Calculated properties

Within r2SCAN, InCo2Ti [No. 225] (remark: doubtful; without LO-TO splitting) is found to have a top optical phonon of 232 cm-1. AgZnBa2N [No. 123] was studied in PBEsol, where its density of states within about 0.2 eV of the Fermi level equals 0.608 states/eV per atom, its shear modulus (Hill average) equals 23.40 GPa, its Young's modulus (Hill average) equals 60.02 GPa, its elastic constant C11 equals 84.76 GPa, its elastic constant C12 equals 21.79 GPa and its elastic constant C13 equals 27.10 GPa. As measured, NbSi2 (P6222) has a density of 5.62 g/cm³. NbSi2 [P21/m] was studied in r2SCAN, where its lattice constant a equals 3.545 Å, its lattice constant b equals 3.568 Å, its lattice constant c equals 7.328 Å, its density equals 5.505 g/cm³, its mean distance to the nearest neighbour equals 2.516 Å and its mean distance from Nb to its 10 nearest neighbours equals 2.711 Å. Within PET-OMat-S (machine-learned potential), CdHgZn2Se4 [Amm2] is found to have a bulk modulus of 49 GPa. Within HSE06, MgBaB2O5 [No. 5] is found to have a computed band gap of 6.17 eV. Within SevenNet-0 (machine-learned potential), V6RuPd [Pm-3] is found to have a volume of 13.8 Å³/atom. Rb2SeBr4 [No. 139] was studied in HSE06, where its computed band gap equals 2.90 eV. Within r2SCAN, Zn2Ag2Cu2Y [No. 44] is found to have a density of 8.197 g/cm³, a mean distance to the nearest neighbour of 2.575 Å, a lattice constant a of 5.089 Å, a lattice constant b of 6.733 Å, a lattice constant c of 6.652 Å and a mean distance from Cu to its 11 nearest neighbours of 2.795 Å.